Simulation summary

At the TPSS level, Ru2ScZr2Mg in I4/mmm, #139 shows a N(E) within ~0.4 eV of E_F of 0.627 states/eV per atom.
At the HSE06+D3 level, C14H4S12 in P-1 (at 2 GPa) shows a calculated minimum direct band gap of 1.814 eV.